{"formula": "C1 Ga2 N1 Y6", "sg": "P4/mmm, #123", "case": "SL with (m, n) = (1, 1)", "xc": "AM05", "density of states within about 0.4 eV of the Fermi level [states/eV per atom]": 0.326}
{"formula": "Y-Pd-Al compound Y2PdAl", "sg": "Amm2, #38", "xc": "DFT-r2SCAN", "formation energy [eV per atom]": -0.67}
{"formula": "Ni3Sb (nickel antimonide)", "sg": "P6_3/mmc, #194", "observed": "Ni3Sb (δ, Pmmn): formation enthalpy = -75.3 kJ/mol", "xc": "r²SCAN-L", "remark": "doubtful: it includes the strain energy of another functional's geometry", "formation energy [eV per atom]": -0.08}
{"formula": "La-Ce-Pt compound LaCePt8", "sg": "P4/nmm, #129", "case": "SL with (m, n) = (2, 2)", "xc": "DFT-PBEsol", "density of states within about 0.4 eV of the Fermi level [states/eV per atom]": 1.226, "shear modulus (Hill average) [GPa]": 27.33, "Young's modulus (Hill average) [GPa]": 77.97, "Poisson's ratio (Hill average)": 0.427, "longitudinal speed of sound in a polycrystal [km/s]": 3.578, "transverse speed of sound in a polycrystal [km/s]": 1.281}